First-principles data

Within PBEsol, Sr3Ta2TiO9 [P-3m1] (-2.4% uniaxial strain along [11-20], other dimensions held) is found to have a density of states within about 0.4 eV of the Fermi energy of 0.211 states/eV per atom, an energy relative to the unstrained structure of 7.874 meV per atom and a uniaxial stress (+ tensile, − compressive) of -8.021 GPa.

trigonal Sn3VS7Se [P3m1] (-1% (0001) biaxial strain) was studied in PBEsol+DMFT, where its largest persistent d-electron local moment in the paramagnet equals 1.235 μB, its maximum instantaneous local moment of a d shell equals 2.012 μB and its quasiparticle mass enhancement factor m*/m_b equals 2.113.